DFT results

ωB97M-V//r²SCAN+rVV10 gives the reaction AlH2* + F* + H2(g) → AlH3* + HF(g) at a top Al atom (originally bonded to 6 F) on α-AlF<sub>3</sub>(01-12) at its sixfold-coordinated site (in-plane supercell area: 1.92 nm2) (remark: not checked against measurements) a reaction energy of the ligand's uptake of 2.24 eV.